{"formula": "In2BiAs", "sg": "P-4m2", "xc": "r²SCAN+rVV10", "N(EF) including spin-orbit coupling [per eV per atom]": 0.02}
{"formula": "PbPt2Yb2", "sg": "P4/mbm", "xc": "r²SCAN", "N(EF) including spin-orbit coupling [per eV per atom]": 1.77}
{"formula": "CuSnBi", "sg": "F-43m", "xc": "r²SCAN", "N(EF) including spin-orbit coupling [per eV per atom]": 0.36}
{"formula": "BiAuBa", "sg": "P-6m2", "xc": "r²SCAN+rVV10", "N(EF) including spin-orbit coupling [per eV per atom]": 0.04}
{"formula": "Ir2Ag3LiO6", "sg": "C2/m", "xc": "r²SCAN", "N(EF) including spin-orbit coupling [per eV per atom]": 0.09}
{"formula": "IrHfSr2O6", "sg": "Fm-3m", "xc": "r²SCAN", "N(EF) including spin-orbit coupling [per eV per atom]": 0.23}
{"formula": "BiGaMg", "sg": "F-43m", "xc": "r²SCAN+rVV10", "N(EF) including spin-orbit coupling [per eV per atom]": 0.019}
{"formula": "NbPbS2", "sg": "P63/mmc", "xc": "r²SCAN", "N(EF) including spin-orbit coupling [per eV per atom]": 0.39}
{"formula": "Sr5Bi2Sb2", "sg": "Cmce", "xc": "r²SCAN+rVV10", "N(EF) including spin-orbit coupling [per eV per atom]": 0.16}
{"formula": "Bi4AgMg3Ba2", "sg": "P-4m2", "xc": "r²SCAN+rVV10", "N(EF) including spin-orbit coupling [per eV per atom]": 0.23}
{"formula": "Bi4Te5Se", "sg": "C2/m", "xc": "r²SCAN+rVV10", "N(EF) including spin-orbit coupling [per eV per atom]": 0.19}
{"formula": "Cs4IrO6", "sg": "R-3c", "xc": "r²SCAN", "N(EF) including spin-orbit coupling [per eV per atom]": 0.29}